Computed values

hexagonal CaScS2 (P63/mmc, no. 194) by PBEsol => density of states within about 0.2 eV of the Fermi level 0.410 states/eV per atom, shear modulus (Hill average) 52.49 GPa, Young's modulus (Hill average) 129.7 GPa, elastic constant C11 143.4 GPa, elastic constant C12 45.95 GPa, elastic constant C13 50.45 GPa